Computed values

CsRbSnBr6 (space group #216) / PET-OMAD-S (machine-learned potential) / bulk modulus: 11 GPa
TaNbP2 (space group #8), neutral Kr interstitial, 36-atom cell, chemical potentials of the pure elements / DFT (PBEsol) / ΔE_f: 11.63 eV
Cu2InAlO4 (space group #12), (010)-oriented surface, 7.6 Å thick film / DFT (PBEsol) / computed energy band gap: 0.29 eV
BeTe (space group #216) / HSE06@PBE / computed direct band gap: 4.435 eV; vs expt.: smallest direct gap 4.1 eV (298 K)
orthorhombic tridymite (SiO2) (space group #20), (110)-oriented surface, 13.1 Å thick film / HSE06@PBE / EA: 4.14 eV; vs expt.: SiO2 (amorphous): electron affinity 0.9 eV (298 K)
BaCu2As2 (space group #139), (101)-oriented surface, 3.9 Å thick film / DFT (PBE) / near-Fermi-level density of states (DOS, window half-width ≈ 0.2 eV): 0.339 states/eV per atom
zinc-blende BN, (110)-oriented surface, 7.6 Å thick film / HSE06@PBE / ionisation energy: 7.49 eV
CuAlCr4S8 (space group #119), Sb-on-S substitution (next to 3 Cr and 1 Cu), 1 of 16 replaced / DFT (PBE) / substitutional energy: 2.57 eV
WS2 (space group #194), two-dimensional crystal, 2 layers thick / rev-vdW-DF2 / conduction-band effective mass: 0.60 mₑ
HfTiGe2Si2 (space group F222), (110) surface, 6.5 Å film / DFT (PBEsol) (remark: doubtful: it includes the strain energy of another functional's geometry) / surface energy: 1.77 J/m^2
Ga2AlP3 (space group #156) / HSEsol / computed largest eigenvalue gap in the neighborhood of the Fermi level: 2.119 eV / computed energy gap between occupied and unoccupied states: 2.119 eV
In2SeS (space group #31) / DFT (PBE) / conduction-band effective mass: 0.32 mₑ
Zn2SnSiN4 (space group #7) / PET-OMat-S+D3(BJ) (machine-learned potential) / G_VRH: 84.80 GPa / Young's modulus (Voigt–Reuss–Hill average): 216.9 GPa / polycrystalline Poisson's ratio ν (Hill average): 0.279
CdHgSSe (space group #156) / MACE-MPA-0+D3(BJ) (machine-learned potential) / E_f: -0.42 eV/atom
LaIn (space group #139) / DFT (PBEsol) / volume: 28.9 Å3/atom
Al12Ag3Au (space group #229) / MACE-MPA-0 (machine-learned potential) / Debye temperature (elastic): 170.4 K